Calculated properties

Compound & Space group & Method & Average Ni 2p3/2 binding energy (core-hole method) [eV] & Largest Ni 2p3/2 core-level shift between any two sites [eV] \\
\hline
nisbite (nickel diantimonide) & - & r2SCAN, with a core hole & 853.07 & 0.00 \\
orthorhombic NiZrSb & Pnma, #62 & r2SCAN, with a core hole & 852.56 & 0.00 \\
half-Heusler ZnNiSb & - & r2SCAN, with a core hole & 852.68 & 0.00 \\